First-principles data

1. Hf2PtAu [P21/m], (100) surface, 10.2 Å film: r²SCAN+SOC (remark: doubtful: it includes the strain energy of another functional's geometry) surface energy per unit area 1.75 J/m^2
2. SrCaSn [F-43m]: DFT (r2SCAN) enthalpy of formation -0.74 eV atom⁻¹